Calculated properties

HISS run on Pd4NiPt4 intermetallic (I4/mmm, #139) finished: density of states N(E) averaged over approximately EF ± 0.4 eV = 0.404 states/eV per atom, spin polarisation near the Fermi level = -49.60 %, largest single-site spin moment (m_max) = 1.510 μB
PBEsol run on scandium cobalt germanide (Sc2Co3Ge) (P63/mmc, #194) finished: density of states N(E) averaged over approximately EF ± 0.4 eV = 1.090 states/eV per atom
MS0 run on As3Se2 (R-3m), neutral Se vacancy, 35-atom cell finished: density of states N(E) averaged over approximately EF ± 0.4 eV = 0.337 states/eV per atom
PBEsol run on Ag5CuSn2 intermetallic (Fmm2, #42), neutral point defect V(Ag) (site 2 of 5), calculated in a cell of 32 atoms finished: density of states N(E) averaged over approximately EF ± 0.4 eV = 0.287 states/eV per atom